Computed values

Crystal & Symmetry & Functional & net spin moment [μB per atom] \\
\hline
FeRuBa₂O₆ & #225 & r2SCAN & 0.8 \\
Ni₄PtCo₂Mn & #123 & HSE06 & 1.4 \\